First-principles data

We ran DD-r2SCAN on the Sn-H pair (Sn_Ga–Hᵢ) in indium gallium zinc oxide (InGaZnO₄) (P2/m, monoclinic) (cation-ordered structure, total magnetic moment 1 μB for q = +1 and 0 μB for q = 0, metastable configuration at q = +1) (remark: one charge is never the lowest (negative U); the pair isn't bound at some charges; one vibration describes it poorly; such values missed their lab check) and found that its Huang Rhys factor (charge +1, from the geometry of charge 0) is 44, its effective phonon energy (charge +1, along the +1/0 configuration coordinate) is 25 meV, its Huang Rhys factor (charge 0, from the geometry of charge +1) is 51, its effective phonon energy (charge 0, along the +1/0 configuration coordinate) is 33 meV and its emission width at 0 K (hole capture at charge 0) is 0.44 eV.
We ran r²SCAN on an O atom (bonded to 2 In, 1 Ga and 1 Zn; 3.00 Å from the defect) at interstitial H (charge -1; as a hydroxyl; nearest metals Zn at 2.5 Å, Zn at 2.6 Å, Ga at 2.7 Å, In at 2.8 Å and Ga at 3.0 Å) in In-Ga-Zn oxide (amorphous, 2:1:1 metal atomic ratio) (remark: not checked against measurements; a learned potential made the glass; the structure isn't a minimum in HSE06; metals trap two of the electrons, and in HSE06 such forms are almost never as stable as charge +1; includes a lasting rearrangement of the glass; without the cell's charged background, about 0.2 eV higher per unit of positive charge; with the core hole its sign may differ) and found that its initial-state O 1s binding-energy shift (relative to its element's mean in the defect-free film) is 0.69 eV and its initial-state O 1s binding-energy shift (relative to the same atom without the defect) is 0.31 eV.
When OH⁻-induced splitting of Ga(OH)₂(H₂O)-NHGa(OH)₂(H₂O) (GaN model cluster) at its Ga–N bond under aqueous conditions (1 M etchant, +3 explicit H2O, hydrolytic cleavage) is calculated with LC-ωPBE-D3(BJ)/SMD//B3LYP-D4 (remark: this method missed its lab check; the change with temperature is unreliable; the metal has fewer neighbors than in many solids, so may react far more easily than its film; the metal may hold too few waters; ωB97M-V's barriers on metals are below measured ones; forms with a further bridge, which can be much lower, were left out), the log10 of the Eyring rate per bond in s⁻¹ (80 °C, 1 mol/L of etchant) is 2.9.
When the reaction Ta(NH2)Cl5* → Ta(NH)Cl5* + H* on N-terminated ε-TaN(10-11) is calculated with RPBE//rev-vdW-DF2, the activation barrier from the adsorbed reactant is 0.59 eV.
We ran r²SCAN on a Zn atom (bonded to 4 O; 3.50 Å from the defect) at interstitial H (charge +1; as a hydroxyl; nearest metals Zn at 2.3 Å, Zn at 2.4 Å, Zn at 2.4 Å, Zn at 2.6 Å and Zn at 2.6 Å) in amorphous ternary oxide containing indium and zinc in a mole ratio of 1 to 3 (remark: such values missed their lab check; a learned potential made the glass) and found that its quadrupole coupling C_Q of ⁶⁷Zn is -19.5 MHz and its field-gradient asymmetry η is 0.86.
When the band of the scissor of SiH2 bonded to two Si (2 modes per cell) at the reacting site before the step H* + H* → H2(g) (with both atoms from the first of two neighbouring top atoms that aren't dimerised (SiH-H and SiH-H); each site atom also has an outer H) on H-passivated Si(001)-2×1 (computational cell 2.4 nm² in area) is calculated with rev-vdW-DF2, the harmonic wavenumber (intensity-weighted mean) is 881 cm-1.
When an O atom (bonded to 2 In and 1 Zn; 2.58 Å from the defect) at interstitial H (charge -1; as H on metal; nearest metals In at 2.1 Å, In at 2.2 Å, In at 2.2 Å, In at 2.9 Å and Zn at 2.9 Å) in In-Ga-Zn oxide (amorphous, 5:1:6 metal atomic ratio) is calculated with r²SCAN (remark: not checked against measurements; a learned potential made the glass; usually not the lowest form at this charge; without the cell's charged background, about 0.2 eV higher per unit of positive charge; with the core hole its sign may differ), the initial-state O 1s binding-energy shift (relative to its element's mean in the defect-free film) is -0.35 eV and the initial-state O 1s binding-energy shift (relative to the same atom without the defect) is -0.19 eV.
We ran r²SCAN on an O atom (bonded to 4 In; 2.98 Å from the defect) at interstitial H (charge -1; as H on metal; nearest metals In at 1.9 Å, In at 2.2 Å, In at 2.6 Å, In at 3.2 Å and In at 3.3 Å) in In-Ga-Zn oxide (amorphous, 10:1:1 metal atomic ratio) (remark: such values missed their lab check; a learned potential made the glass; usually not the lowest form at this charge) and found that its quadrupole coupling C_Q of ¹⁷O is -1.71 MHz and its field-gradient asymmetry η is 0.58.
When tetrakis(dimethylamido)hafnium adsorbed on m-HfO₂(1̄11) with surface hydroxyls present as bridging OH (2.3 nm⁻²) and terminal OH (2.3 nm⁻²) (1.31 nm² periodic slab, gas held at 10 Pa) is calculated with transition-state theory on HSE06-D3(BJ)//r2SCAN+rVV10 (remark: not checked against measurements), the log10 of the equilibrium fractional coverage by the intact molecule, ignoring reactions (250 °C) is 0.0.
When the gas-phase reaction Co(iPr-dad)2 → Co(CH3CH(CH3)NCHCHNH)(iPr-dad) + CH3CHCH2 (iPr-dad: 1,4-diisopropyl-1,4-diazabutadiene) is calculated with ωB97M-V//PBE0-D3(BJ) (remark: not checked against measurements; spin-contaminated), the reaction enthalpy at 298 K is 87.6 kJ/mol.
We ran CCSD(T)//ωB97X-D3(BJ) on the gas-phase dissociative ionization e⁻ + ZrCpF → ZrF + Cp⁺ + 2 e⁻ (remark: not checked against measurements; a ground state's spin is unsure) and found that its thermochemical threshold energy at 0 K is 12.99 eV.
We ran r2SCAN+rVV10 on samarium-doped Hf₀.₅Zr₀.₅O₂ in the polar Pca2_1 phase, Sm on 18.8% of cation sites with compensating V_O on 4.69% of O sites (zero stress, one Hf₁₃Zr₁₃Sm₆O₆₁ special quasirandom structure (SQS)) (remark: the polar phase is strongly distorted; a more distorted form of the stress-free polar phase is lower) and found that its effective coordination number of Sm is 6.7, its mean bond length of Sm is 2.339 Å, its effective coordination number of Hf is 6.5, its mean bond length of Hf is 2.125 Å, its effective coordination number of Zr is 6.3 and its mean bond length of Zr is 2.136 Å.